First-principles data

Crystal  Symmetry  Case  Functional  Result
ordered GeS₀.₅Se₀.₅  -  Sb on the S site (site 1 of 2) in a sheet, 25% Sb doping  PBE  height difference Δz between the highest and lowest atoms 3.194 Å; average bond length at the dopant site (3 nearest neighbors) 2.830 Å; relative change in area per atom -1.698 %
cubic Fe₃Si (triiron silicide)  Fm3̄m, no. 225  (110) slab, t_film = 7.9 Å  PBE  mean density of states in a window of roughly ±0.2 eV centred on EF 0.863 states/eV per atom; spin polarization near the Fermi level -33.71 %; largest on-site spin moment 2.596 Bohr magnetons